Computed values

According to DFT (PBEsol), RhAlCu₂ [Pmm2] (-3% (001) biaxial strain) has a computed band gap of 0.00 eV.
At the DFT (PBEsol) level, Pt₅Cu₇ [Cm] (-1.5% (001) biaxial strain) shows a density of states within about 0.4 eV of the Fermi level of 0.616 states/eV per atom, an energy relative to the unstrained cell of 3.527 meV/atom and a mean in-plane stress, positive in tension of -2.976 GPa.